First-principles data

Formula, Symmetry, Functional, Result
ordered PbSnS1.5Se0.5, #166, PET-OMAD-S (machine-learned potential), elastic tensor component C44 45.68 GPa; ν_VRH 0.299; polycrystalline longitudinal elastic wave velocity vl 3.551 km s⁻¹; vt (polycrystal) 1.901 km s⁻¹; ΘD (elastic) 215.2 K
Au2Pb3, #194, LDA, D(E) averaged from about 0.2 eV below to about 0.2 eV above EF 0.495 states/eV per atom